DFT results

Within r2SCAN+rVV10, free-standing 2H-MoTe$_{2}$ ML with W at one Mo site and an H atom adsorbed beside it (remark: the same atoms are lower as another defect; such values missed their lab check) is found to have a transition level above valence band (+1/0) of 0.73 eV, a transition level below conduction band (+1/0) of 0.44 eV, a transition level relative to the vacuum level (+1/0) of -4.34 eV, a transition level above valence band (0/-1) of 1.17 eV, a transition level below conduction band (0/-1) of 0.01 eV and a transition level relative to the vacuum level (0/-1) of -3.91 eV.

Within r2SCAN on r2SCAN+rVV10 geometries, a surface Al atom (bonded to F and 2 O, and to C of the adsorbate; 1.0 Å below the adsorbate-free surface's top heavy atom) beside intact adsorbed MgCp2 on amorphous Al2O3 with 7.2 F per nm² (coverage 0.90 per nm²) (remark: one small patch, and a learned potential made the glass; the surface is metastable, as it has a lower form; partly dissociated, with a bond stretched by over 18%; a bond of the surface opens) is found to have a Bader charge of Al (ground state) of 2.45 e and a Bader charge of Al (with the core hole, counting its charge) of 2.73 e.

Within r²SCAN, a V_O–2H complex near the a-Al$_{2}$O$_{3}$/β-Ga$_{2}$O$_{3}$($\bar{2}$01) interface (depth in a-Al$_{2}$O$_{3}$ = 0.7 Å, relative to interface 2) (remark: one site in one model; not checked against measurements) is found to have a binding energy (positive if bound) relative to 2 separate atoms of interstitial H 4.3 Å into the β-Ga2O3 (Fermi level at the CBM of β-Ga2O3) of 1.65 eV.

An In atom (bonded to 6 O; to 5 O without the defect; 2.04 Å from the defect) at an O vacancy with one H 4.2 Å away (charge +1; as H on metal; the missing O was bonded to 3 In and 1 Zn; the metals nearest to the vacant site are In at 2.0 Å, In at 2.3 Å, In at 2.5 Å, Zn at 2.6 Å and Zn at 2.6 Å) in amorphous In-Zn oxide (In:Zn = 1:1) was studied in HSE06 on r2SCAN geometries (remark: such values missed their lab check, which had only other elements; a learned potential made the glass), where its quadrupole coupling C_Q of ¹¹⁵In equals -162 MHz.

Within r2SCAN with half a core hole, an O atom (of a hydroxyl; neighbours Ga at 2.05 Å (which has 5 O), In at 2.20 Å (6 O), In at 2.47 Å (5 O); H at 1.000 Å; 1.0 Å from the defect) at interstitial H (charge +1; as a hydroxyl; nearest metals Ga at 2.4 Å, In at 2.6 Å, In at 2.7 Å, In at 2.9 Å and In at 3.1 Å) in amorphous indium-gallium oxide (3:1 In:Ga) (remark: such values missed their lab check; a learned potential made the glass) is found to have a shift of the onset of the O K-edge absorption (relative to the same atom without the defect) of 1.65 eV and a shift of the centroid of the O K-edge absorption (relative to the same atom without the defect) of 1.23 eV.

Within r2SCAN on HSE06 geometries, substitutional Hg on the Ge site in argutite (germanium oxide) (charge -1, spin 1/2, about D2h symmetry, nucleus: O with 2 Ge at 1.83 to 1.85 Å and 1 Hg at 2.09 Å, 2.09 Å from the atom with the most spin, mean of 4 alike) (remark: in a test radical the isotropic part was over 25% off the all-electron value) is found to have an isotropic ¹⁷O hyperfine coupling a of -63.3 MHz and an axial ¹⁷O hyperfine coupling b (A∥ = a + 2b) of -27.6 MHz.

Within optB88-vdW//rev-vdW-DF2, the reaction Hf(CH3O)(MeCp)2(NH)* → Hf(MeCp)2(NH)* + CH3O* on Hf/N-terminated HfN(100) (remark: the same calculation in rev-vdW-DF2 missed its lab check; the barrier may be too low, as DFT didn't follow the whole path) is found to have an activation barrier from the adsorbed reactant of 1.30 eV.

Within r2SCAN ΔSCF on r2SCAN+rVV10 geometries, an O atom (in C5H7O2; bonded to C, and to Zn of the surface; one of 2 alike) of reacted acetylacetone (enol) (split into C5H7O2 (on Zn) and H (on O)) on bare wurtzite ZnO(10-10) (coverage 0.75 per nm²) (remark: other products may be lower) is found to have a core-level O 1s binding energy (from the vacuum level of the adsorbate-free surface, calibrated to one measured line) of 536.89 eV, a core-level O 1s binding-energy shift (relative to the substrate's own line) of 1.42 eV, an initial-state part of the O 1s shift (relative to the substrate's own line) of 0.70 eV and a final-state (screening) part of the O 1s shift (relative to the substrate's own line) of 0.72 eV.

Within HSE06, substitutional Rh on the Al site in ordered Ga$_{0.25}$Al$_{0.75}$P (#215) (ordered alloy) (remark: less sure for a partly filled d or f shell) is found to have a transition level above valence band (+1/0) of 0.79 eV, a transition level below conduction band (+1/0) of 1.51 eV, a transition level above valence band (0/-1) of 1.23 eV and a transition level below conduction band (0/-1) of 1.07 eV.

the decomposition of surface-bound SiFN(CH$_{3}$)$_{2}$ to surface-bound SiN(CH$_{3}$)$_{2}$ and F on Si-terminated ZrSi$_{2}$(021) (c < a < b) was studied in optB88-vdW//rev-vdW-DF2 (remark: not checked against measurements), where its reaction energy (each species adsorbed separately) equals -0.25 eV.

Substitutional Sc on the Al site in IrAl (#221) was studied in r²SCAN, where its Bader charge of Sc equals 1.59 e, its magnetic moment of Sc equals 0 μB, its relaxation volume equals 6.0 Å³, its shortest Sc-Ir distance equals 2.65 Å and its shortest Sc-Al distance equals 3.00 Å.

Within HSE06, Cr in an interstitial position in YAG (yttrium aluminum garnet) (#230) (remark: a lower state may be missing; this method missed its lab check on levels) is found to have an emission width at 300 K (hole capture at charge +2) of 0.85 eV.

Within harmonic transition-state theory on r2SCAN+rVV10//rev-vdW-DF2, the reaction Ni(CH2CHCH2)(Cp)* → Ni(Cp)* + CH2CHCH2* on Ni-terminated δ-Ni2Si(100) (axes b < a < c) (remark: the same calculation in rev-vdW-DF2 missed its lab check on barriers; an adsorbate's ring lies on the surface, and has nearly left its metal; the saddle is mainly another motion than the bond's breaking) is found to have a log10 of the forward rate constant in s⁻¹ (200 °C) of 10.6, a log10 of the forward rate constant in s⁻¹ (300 °C) of 11.0 and a log10 of the forward rate constant in s⁻¹ (400 °C) of 11.3.

A Si-on-C antisite defect next to substitutional Mg on the Si site in 4H-silicon carbide (#186) (Si at the h site, C at the k site, total moment 2 μB for q = +2 and 1 μB for q = +1, metastable geometry for q = +2) was studied in HISS (remark: it has rearranged away from the named sites; one charge is never the lowest (negative U); such values missed their lab check), where its relaxation energy (charge +2, from the geometry of charge +1) equals 0.71 eV, its Huang Rhys factor (charge +2, from the geometry of charge +1) equals 20, its effective phonon energy (charge +2, along the +2/+1 configuration coordinate) equals 32 meV, its relaxation energy (charge +1, from the geometry of charge +2) equals 0.86 eV, its Huang Rhys factor (charge +1, from the geometry of charge +2) equals 22 and its effective phonon energy (charge +1, along the +2/+1 configuration coordinate) equals 35 meV.

Within HSE06, a germanium vacancy (V_Ge) in the vicinity of the Ge(001)-HfO$_{2}$ interface (0.5 Å into the Ge from interface 1, the upper (001) face of Ge against HfO2, at a site bonded to 2 Ge + 2 O) (remark: one site in one model; one charge is only metastable; includes a wider rearrangement of the stack; not converged with the cell's size; this method missed its lab check) is found to have a vertical level above valence band of Ge (charge -4 to -3) of 0.88 eV, a relaxation energy after the vertical transition (charge -4 to -3) of 0.15 eV and a mass-weighted displacement ΔQ between the charge states (-3/-4) of 2.5 amu^½ Å.

Randomly placed Si vacancies in FeSi2 (P4/mmm) (6.2 per 100 lattice sites, or 9% of the Si sites, begun with parallel moments) was studied in PBEsol (remark: not fully relaxed), where its mean size of an atom's magnetic moment equals 0.02 μB and its largest size of an atom's magnetic moment equals 1.46 μB.

RuF5(a) → RuF4(a) + F(a) on Al-terminated RuAl(100) predosed to a coverage of 14.9 H atoms/nm² (1.07 nm² cell) was studied in harmonic transition-state theory on r2SCAN+rVV10//rev-vdW-DF2 (remark: the same calculation in rev-vdW-DF2 missed its lab check on clean surfaces' barriers; the layer rearranges into a higher form than its reference, and a lower one may exist; any barrier to entering the layer is left out; may be too fast, as any rise to the separated fragments isn't counted), where its log10 of the reaction probability per collision from the gas (300 °C, if the layer doesn't block it) equals 0.0.

Within harmonic transition-state theory on RPBE//rev-vdW-DF2, the reaction Cu(acac)* → Cu* + acac* on Al/Cu-terminated η2-CuAl(001) (axes b < c < a) (acac: acetylacetonate) is found to have a log10 of the forward rate constant in s⁻¹ (200 °C) of 12.6, a log10 of the forward rate constant in s⁻¹ (300 °C) of 13.0, a log10 of the forward rate constant in s⁻¹ (400 °C) of 13.1 and a log10 of the backward rate constant in s⁻¹ (300 °C, per site at unit coverages) of 8.2.

An O atom (neighbours In at 2.15 Å (which has 5 O), In at 2.21 Å (5 O), In at 2.22 Å (5 O), In at 2.38 Å (6 O); 2.33 Å from the defect) at an O vacancy (charge 0; the missing O was bonded to 2 In and 1 Ga; nearest metals Ga at 1.6 Å, In at 2.0 Å, In at 2.6 Å, In at 3.1 Å and In at 3.4 Å) in amorphous indium-gallium oxide (2:1 In:Ga) was studied in LAK with a full core hole on r2SCAN geometries (remark: such values missed their lab check; a learned potential made the glass), where its shift of the onset of the O K-edge absorption (relative to the same atom without the defect) equals -0.16 eV and its shift of the centroid of the O K-edge absorption (relative to the same atom without the defect) equals -0.32 eV.

Within rev-vdW-DF2//r2SCAN+rVV10, the removal of one surface atom as H2O(g) on rearranged clean β-Ga$_{2}$O$_{3}$(010) + 10.2 adsorbed HCl per nm² (1.37 nm² supercell) (remark: not checked against measurements; a rebuilt layer, which a real surface needn't reach; an upper bound) is found to have a removal energy (at the easiest site found, with any ligands taken from the surface) of 1.34 eV.

Within r²SCAN, an O atom (bonded to 1 In and 2 Ga; 3.34 Å from the defect) at an O vacancy holding one H (charge -1; as H on metal; the missing O was bonded to 3 In; nearest metals In at 2.1 Å, In at 2.6 Å, In at 2.6 Å, Ga at 2.6 Å and Ga at 3.1 Å) in a-InGaZnO (In:Ga:Zn = 2:1:3) (remark: such values missed their lab check; a learned potential made the glass; the structure isn't a minimum in HSE06; it may ionize in a larger cell; metals trap two of the electrons, and in HSE06 such forms are almost never as stable as charge +1) is found to have a quadrupole coupling C_Q of ¹⁷O of 3.91 MHz and a field-gradient asymmetry η of 0.28.

Within HSE06, in-plane Te_S + V_S pair in a suspended 2H-MoS$_{2}$ monolayer (remark: not checked against measurements) is found to have a formation energy when neutral (from solid Te and α-S) of 3.91 eV.

Within r2SCAN molecular dynamics, the recoil ejection of F from the surface of F/Al(111) at a coverage of 1.2 atoms/nm² (PKA: outermost F with 1 F–Al bond to the surface, E$_{PKA}$ = 6.61 eV, direction: outward normal, cell: 0.83 nm², temperature: 0 K, one trajectory) (remark: the fragment may still share charge with the slab where its flight was stopped) is found to have a kinetic energy of the F along the normal (at 6.83 fs) of 5.26 eV, a kinetic energy of the F along the normal (at 14.77 fs) of 3.75 eV, a kinetic energy of the F along the normal (at 22.49 fs) of 2.84 eV, a kinetic energy of the F along the normal (at 33.21 fs) of 2.10 eV, a kinetic energy of the F along the normal (at 45.52 fs) of 1.69 eV and a kinetic energy of the F along the normal (at 56.68 fs) of 1.49 eV.

A Cl atom (bonded to Si; one of 3 alike) of intact adsorbed Si2Cl6 on pristine ($\bar{1}$11) facet of m-HfO$_{2}$ (surface concentration Γ = 0.76 nm⁻²) was studied in r2SCAN+rVV10 (remark: at best metastable, as a reacted form is lower), where its bond length Cl-Si equals 2.04 Å and its height above the adsorbate-free surface's top heavy atom equals 4.2 Å.

the gas-phase dissociative ionization e⁻ + Y(OH)(OEt)2 → Y(OH)(OEt)⁺ + OEt + 2 e⁻ was studied in B2GP-PLYP-D3(BJ)//ωB97X-D3(BJ) (remark: not checked against measurements; a structure keeps a stray imaginary mode), where its thermochemical threshold energy at 0 K equals 10.26 eV.

Ca on Ga's site next to Fe on Ga's site in wurtzite GaN (P63mc) (charge +1, spin 5/2, about Cs symmetry, nucleus: Ga with 4 N at 1.91 to 1.96 Å, 3.23 Å from the atom with the most spin, mean of 2 alike) was studied in PBEsol on HSE06 geometries (remark: the ground state is unsure; not a gapped ground state in this method; the isotropic part lacks core polarization), where its isotropic ⁶⁹Ga hyperfine coupling a equals 12.7 MHz and its axial ⁶⁹Ga hyperfine coupling b (A∥ = a + 2b) equals 2.25 MHz.

Within LAK on r2SCAN geometries, α-Ga$_{2}$O$_{3}$ (R-3c) with Ge/(Ge+Ga) = 3.12% (1.3×10²¹ cm⁻³) (neutral dopants in a periodic supercell, undoped r2SCAN lattice parameters, without SOC) (remark: the same calculation in HSE06 missed its lab check) is found to have an optical effective mass along c (undoped host with as many electrons in rigid bands) of 0.455 m_e and an optical effective mass perpendicular to c (undoped host with as many electrons in rigid bands) of 0.430 m_e.

Within RPBE ΔSCF on r2SCAN+rVV10 geometries, a C atom (in a molecule with no bond to the surface; bonded to H and 2 C; one of 5 alike) of intact adsorbed PhSH on H/Ru(0001) (1 ML, fcc hollow) (surface concentration Γ = 0.99 nm⁻²) (remark: its lab check passed, but had no case like this; a charge-transfer final state, so the main line may lie higher) is found to have a core-level C 1s binding energy (from the Fermi level, calibrated to one measured line) of 284.23 eV.

Within PW6B95-D3(BJ)//ωB97X-D3(BJ), the gas-phase formation of MoH$_{2}$Cl$_{2}$ and HCl from MoHCl$_{3}$ and H$_{2}$ by protonolysis (remark: the same calculation in ωB97M-V missed its lab check on transition metals' reaction enthalpies) is found to have a reaction enthalpy at 298 K of 135.0 kJ/mol.

Within r²SCAN, near-interfacial O_i defect in an a-ZrO$_{2}$/a-Al$_{2}$O$_{3}$ stack (interface 1, depth 2.7 Å into a-ZrO$_{2}$, CN(Al) = 1 and CN(O) = 1 for charge +2, CN(Al) = 3 for charge -2) (remark: one site in one model; the glass itself may hold the carrier; includes a wider rearrangement of the stack; the defect moves or rebonds away from this site; its depth differs with its charge; the same calculation in HSE06 missed its lab check) is found to have a transition level above valence band of amorphous ZrO2 (+1/0) of 0.28 eV.

Within DD-PBE0 on r2SCAN geometries, an extra W atom in OSG (SiCOH) with a methyl group on every Si (+1 charge state, average over supercells) (remark: not checked against measurements; the glass is a bond-switching model; a saddle is unconfirmed; a lower path may be missing) is found to have a barrier to migrate 10 Å from its lowest site of 5.47 eV.

A C atom (bonded to 2 H, C and Al; one of 3 alike) of intact adsorbed AlEt3 on Si(100)-(2×1), with one F on each dimer atom (coverage 0.85 per nm²) was studied in PBEsol ΔSCF on r2SCAN+rVV10 geometries (remark: not checked against measurements; at best metastable, as a reacted form is lower), where its core-level C 1s binding-energy shift (relative to C bonded to 2 H, C and Al in gaseous AlEt3) equals -1.09 eV.